Computed values

r2SCAN+rVV10 predicts that the reaction O-AlMe2* + N2O → O-AlMe(OMe)* + N2 (oxidant's insertion; following O-H* + AlMe3 → O-AlMe2* + CH4; the grafted Al is bonded to one O and one OH of the surface) on α-cristobalite SiO₂(101) with 4.9 single Si-OH groups per nm² (1.63 nm² cell) has a change in activation energy on including ZPE, with the adsorbed state as the initial state of -0.08 eV, a ZPE contribution to the saddle-point energy relative to the separated reactants of -0.06 eV, a zero-point energy correction to the adsorption energy before reaction of 0.02 eV and a change in zero-point energy from the separated reactants to the separated products of 0.02 eV.
transition-state theory on optB88-vdW//r2SCAN+rVV10 predicts that the reaction O-[C3H9Si]* + HfI4 → O-HfI3* + [C3H9Si]I at a full inhibitor layer of (dimethylamino)trimethylsilane (bound by SiMe3(NMe2) + H* → SiC3H9* + C2H7N; 2.5 per nm²) on amorphous HfO2 with 6.7 OH per nm² (1.19 nm² cell, gas at 10 Pa) (remark: not checked against measurements; from a constrained structure, not a true saddle; one patch of a glass that a learned potential made; with estimated vibrations) has a log10 of the net rate per site in s⁻¹ at 150 °C, ignoring competing reactions of -1.2, a log10 of the net rate per site in s⁻¹ at 250 °C, ignoring competing reactions of -1.4 and a log10 of the net rate per site in s⁻¹ at 350 °C, ignoring competing reactions of -1.5.
DFT (LDA) gives antiparallel bilayer ZrSe₂ halfway between the AbC AcB and AbC BaC stackings (under a vertical pressure of 4 GPa, sites lettered from the bottom, anions in capitals) (remark: not checked against measurements) a total energy (enthalpy) minus that of the AbC AcB stacking of 34.10 meV per unit cell and an interlayer distance between facing atomic planes of 2.694 angstrom.
DFT-r2SCAN gives an In atom (neighbours O at 2.11, 2.13, 2.16, 2.19 and 2.19 Å; nearest metal Zn at 2.93 Å; 2.36 Å from the defect) at an O vacancy (charge +1; the missing O was bonded to 2 In and 2 Zn; nearest metals In at 1.9 Å, Zn at 2.1 Å, In at 2.4 Å, Zn at 2.5 Å and Zn at 3.5 Å) in amorphous 2:1:3 indium-gallium-zinc oxide (remark: a learned potential made the glass; this form is never the stable one in HSE06) a local s spin magnetization inside the PAW sphere of 0.002 electrons, an atomic p spin population (PAW sphere) of 0.003 electrons and a spin-up minus spin-down d occupation in the atom's PAW sphere of 0.003 electrons.
transition-state theory on r2SCAN+rVV10 predicts that the reaction F* + H* → HF(g) (recombinative desorption) at an atom of a step's edge and the lower terrace's nearest (Si-F and C-H) on stepped (0001̄) surface of 4H-SiC (bilayer step height), all other surface sites capped by H (2.62 nm² cell) (remark: this method missed its lab check on barriers; a state with two lone dangling bonds may have a lower, spin-polarized form; the products lie above the transition state; the saddle may be that of another motion) has a log10 of the rate coefficient for crossing the barrier, in s⁻¹, at 1100 °C of -3.4, a log10 of the rate coefficient for crossing the barrier, in s⁻¹, at 1350 °C of -0.7 and a log10 of the rate coefficient for crossing the barrier, in s⁻¹, at 1600 °C of 1.3.
r2SCAN+rVV10 gives layered hexagonal phase of Al₀.₆₇Sc₀.₃₃N with silicon on 6.25% of the cation sites and a compensating cation-vacancy concentration of 2.08% of those sites, constrained to stay flat (stress-free, one quasi-random Al28Sc16Si3N48 cell) an effective coordination number (ECN) of N of 4.2 and an average first-shell bond length of N of 1.989 angstrom.
RPBE on r2SCAN geometries gives W replacing Rh at the peak of the γ-surface path for a 1/6[112̄] displacement on (111) in metallic rhodium (Rh) in Fm3̄m, #225 (remark: not checked against measurements) a ΔE_seg (site adjacent to the fault plane, nearest position, negative = segregation favored) of 0.077 eV and an E_seg at the most stable site near the fault, negative for binding of -0.125 eV.
DFT-HSE06 predicts that Pca2_1 ZrO₂:(Gd,Si) with 12.5% Gd and 6.25% Si on the cation sublattice and 3.12% charge-compensating V_O on the O sublattice (stress-free, one quasi-random Zr26Gd4Si2O62 cell) (remark: not checked against measurements; the polar phase is strongly distorted) has a bulk modulus (Voigt–Reuss–Hill average) of 172 GPa and an isotropic aggregate shear modulus, (GV + GR)/2 of 79 GPa.
DFT-PBEsol predicts that interstitial F in a stack of amorphous HfO₂ sandwiched between Ti₃AlC(001) electrodes (1.7 Å from the electrode's outer plane at interface 1, 7.2×10¹³ per cm²) (remark: one site in one model; the oxide holds a little charge at the Fermi level; only its sign was checked against measurements) has a shift of the metal/oxide barrier for electrons (positive toward higher effective work function) of -0.01 eV.
r2SCAN+rVV10 predicts that MoO₂Cl₂ on freestanding 1L-MoS₂ (coverage 0.72 per nm², intact) has a minimum non-bonding separation of adsorbate Mo from surface S of 3.67 angstrom, a maximum adsorption-induced Mo–O bond length change of 0.004 angstrom and a maximum adsorption-induced Mo–Cl bond length change of 0.002 angstrom.
optB88-vdW//rev-vdW-DF2 gives the reaction NH₃* + F* → NH₂* + HF* on the Al/Co-terminated CoAl(110) surface (remark: the same calculation in rev-vdW-DF2 missed its lab check; a lower minimum lies just before the saddle) an energy barrier measured from the isolated adsorbed reactants of 1.13 eV.
RPBE ΔSCF on r2SCAN+rVV10 geometries predicts that a surface Ru atom (bonded to 6 Al and 4 Ru, and to C of the adsorbate; 0.1 Å above the adsorbate-free surface's top heavy atom; one of 2 alike) beside intact adsorbed CH3 on bare RuAl (110) substrate (coverage 1.00 per nm²) (remark: its lab check passed, but had no case like this; its calibration, in a metal, may not carry over) has a Ru 3d5/2 binding energy (referenced to the Fermi level, calibrated to one measured line) of 278.79 eV.
r2SCAN-D4//ωB97X-D3(BJ) predicts that gaseous Mo(SiH3)Br3 (remark: the singlet is spin-contaminated, so the true gap may be twice this) has an energy of the singlet state with respect to the triplet state of 38.1 kJ mol⁻¹.
HISS predicts that fluorine substituting for oxygen in amorphous indium gallium zinc oxide (In:Ga:Zn = 5:1:3) (at an O site originally bonded to In at 2.07 Å, Zn at 2.15 Å, In at 2.23 Å, In at 2.34 Å, Fermi level at the conduction band minimum, against ½F2 and ½O2) (remark: a learned potential made the glass; not checked against measurements; one site in one model; may include the glass's own relaxation; includes a lasting rearrangement of the glass) has an E_form, charge state -1 of 0.19 eV.
DFT-PBEsol gives wz-Al₀.₇₅Sc₀.₂₅N with a cation-site B concentration of 4.17% (stress-free, one quasi-random Al34Sc12B2N48 cell) (remark: not checked against measurements) an a lattice parameter of 3.207 angstrom and a c-axis lattice parameter of 4.949 angstrom.
rev-vdW-DF2//r2SCAN+rVV10 predicts that an inhibitor layer of trichloro(propyl)silane (bound by Si(nPr)Cl3 → SiC3H7Cl* + 2 Cl*) on clean (0001) facet of Ru (1.57 nm² cell) (remark: r2SCAN+rVV10 missed its lab check on layers' densities and losses; the first product reacted further) has a mean reaction energy of the molecules added between 0 and 0.6 per nm² of -3.79 eV, a mean reaction energy of the molecules added between 0.6 and 1.3 per nm² of -3.71 eV and a mean reaction energy of the molecules added between 1.3 and 1.9 per nm² of -2.82 eV.
scalar-relativistic Hartree-Fock gives an isolated neutral Li–Sr atom pair (lowest electronic state found, relative to the separate atoms) (remark: not checked against measurements) an interaction energy at a separation of 2.4 Å of 1.287 eV, an interaction energy at a separation of 2.6 Å of 0.877 eV, an interaction energy at a separation of 2.8 Å of 0.570 eV and an interaction energy at a separation of 3 Å of 0.261 eV.
LAK on r2SCAN geometries gives 3C-SiC:In (F-43m, 1.56% of Si sites, [In] = 7.6×10²⁰ cm⁻³) (periodic array of neutral dopants, at the undoped r2SCAN lattice, no spin-orbit coupling) (remark: not checked against measurements; its carriers are neither clearly free nor bound) a net magnetic moment per dopant of 0.95 Bohr magnetons, a site-projected magnetic moment of In of 0.08 Bohr magnetons and a magnetic moment on the atoms neighboring In of 0.26 Bohr magnetons.
DFT-r2SCAN gives 1/2[11̄0](111) slip in indium(III) antimonide (InSb) in F4̄3m, #216 (in the shuffle set) (remark: not checked against measurements) an unstable stacking-fault energy, also relaxed sideways of 671 mJ/m² and a normalised shear displacement at the peak of the γ-line, relaxed laterally and along the normal of 0.5.
rev-vdW-DF2 predicts that a layer of adsorbed SiH on silicon-terminated TaSi₂ (101̄2) (1.53 nm² cell) (remark: not checked against measurements) has an average formation energy per adsorbed species at 0.7 per square nanometre, relative to SiH₄ and H₂ in the gas phase of -0.72 eV, an average formation energy per adsorbed species at 2.0 per square nanometre, relative to SiH₄ and H₂ in the gas phase of -0.80 eV, an average formation energy per adsorbed species at 3.9 per square nanometre, relative to SiH₄ and H₂ in the gas phase of -0.78 eV, an average formation energy per adsorbed species at 5.9 per square nanometre, relative to SiH₄ and H₂ in the gas phase of -0.66 eV and an average formation energy per adsorbed species at 9.8 per square nanometre, relative to SiH₄ and H₂ in the gas phase of -0.44 eV.
harmonic transition-state theory on rev-vdW-DF2 gives SiH₂Cl(ads) → SiHCl(ads) + H(ads) on the Ir(111) surface (remark: this method missed its lab check on barriers; the saddle is mainly another motion than the bond's breaking) a log10 of the forward rate constant in s⁻¹ at 200 °C of 11.8, a log10 of the forward rate constant in s⁻¹ at 300 °C of 11.9, a log10 of the forward rate constant in s⁻¹ at 400 °C of 12.0 and a log10 of the reverse rate coefficient in s⁻¹ per surface site at 300 °C, for unit coverages of the reacting species of 3.6.
DFT-r2SCAN gives a suspended (0001)-oriented film, 2.16 nm in thickness, of tantalum mononitride (TaN) in P6̄m2, #187 (15 atomic layers, both faces Ta-terminated) (remark: magnetic here, unlike the bulk, perhaps spuriously; functionals differ widely on its moments; another spin state competes) a max. site magnetic moment of 0.21 Bohr magnetons, a lowest site magnetic moment (largest moment taken as positive) of 0.00 Bohr magnetons and a sum of local magnetic moments per 15-atom cell of 0.44 Bohr magnetons.
r2SCAN+rVV10 gives single Ta atom on freestanding pristine monolayer 1T-TiS₂ (where it lands) (remark: this method missed its lab check) an out-of-plane distance from the center plane of the sheet of 2.23 angstrom.
transition-state theory on r2SCAN+rVV10 predicts that the reaction AlMe3 → C3H8Al* + H* (by C-H scission; AlMe3 = trimethylaluminium) at a full inhibitor layer of butanethiol (bound by BuSH → C4H9S* + ½ H2; 6.1 per nm²) on clean (111) facet of Cu (1.48 nm² cell, gas at 10 Pa) (remark: not checked against measurements; a structure isn't fully relaxed; from a constrained structure, not a true saddle; includes a rearrangement of the surface; the inhibitors move aside, over an unknown barrier; with estimated vibrations) has a log10 of the attempt frequency for reaction from the adsorbed state in s⁻¹ at 250 °C of 11.4 and a log10[k(250 °C)/s⁻¹] for the adsorbed precursor state reacting of -18.5.
DFT-PBEsol predicts that an ordered alloy formed by replacing 1 out of every 16 Si atoms with Se in elemental silicon (Si) in Fd3̄m, #227 (neutral Si15Se cell of symmetry F-43m, in shear on (111) along [11-2], other stresses relaxed) (remark: not checked against measurements; earlier instabilities weren't tested) has a theoretical shear strength at the first true-stress peak of 5.06 GPa, a γ_eng at τ_peak of 31.5 % and a relative change in ideal shear strength τ_max vs. the pure host of -24.5 %.
r2SCAN+rVV10 predicts that the reaction Al* + 3 F* + 3 H(Me2amd)(g) → Al vacancy + Al(Me2amd)3(g) + 3 HF(g) (Me2amd = N,N'-dimethylacetamidinate) at a top Al atom (originally bonded to 2 O and 2 F) on a-Al₂O₃ with 7.2 F/nm² (1.11 nm² cell) (remark: this method missed its lab check on which materials etch; one patch of a glass that a learned potential made; the surface is metastable, as it has a lower form) has a net reaction energy per atom removed of 4.26 eV.
r2SCAN with HSE06 band edges predicts that B on Ge's site in diamond-cubic Ge in Fd-3m (in the growth that favours it most, with chemical potentials relative to the elements of -0.02 eV for B and 0 eV for Ge) (remark: an unsure finite-size correction; not checked against measurements) has a defect formation energy ΔHD,q (q = -1, EF = EV) of 1.09 eV and a defect formation energy with EF halfway between the VBM and CBM of 0.71 eV.
DFT-r2SCAN gives an O atom (bonded to 2 In and 1 Ga; 3.90 Å from the defect) at an O vacancy (charge +2; the missing O was bonded to 3 In; nearest metals In at 2.4 Å, In at 2.6 Å, In at 2.9 Å, Zn at 3.1 Å and In at 4.0 Å) in reduced-density amorphous InGaZnO₄ (ρ = 4.75 g cm⁻³) (remark: such values missed their lab check; a learned potential made the glass) a nuclear quadrupole coupling constant C_Q of ¹⁷O of 4.13 MHz and an asymmetry parameter η of the electric field gradient tensor of 0.15.
rev-vdW-DF2 predicts that NH₃ adsorbed on Co/Si-terminated CoSi₂(110) (1.21 nm² cell) (remark: not checked against measurements; at best metastable in rev-vdW-DF2; a forced packing, past saturation; the program warned about an electronic state) has an integral adsorption energy per adsorbate at 7.4 nm⁻² (negative if bound) of -0.21 eV.
PBE0-D3(BJ)//ωB97X-D3(BJ) gives electron-impact ion-pair formation from gas-phase BrF₂ giving BrF⁺ and F⁻ (remark: not checked against measurements) a thermodynamic energy threshold E_thr at 0 K of 9.78 eV.
transition-state theory on rev-vdW-DF2//r2SCAN+rVV10 predicts that tricarbonyl(cycloheptatriene)molybdenum adsorbed on clean (110) facet of W (1.13 nm² cell, gas at 10 Pa) (remark: this method missed its lab check on desorption; the adsorbed molecule has a nearly broken bond) has a common logarithm of the fraction of sites occupied by the intact molecule at equilibrium at 250 °C, disregarding reactions of 0.0.
ωB97M-V without VV10//ωB97X-D3(BJ) gives gaseous AlMe(OH2) (name: aqua(methyl)aluminium) a molecular dipole moment of 4.05 D.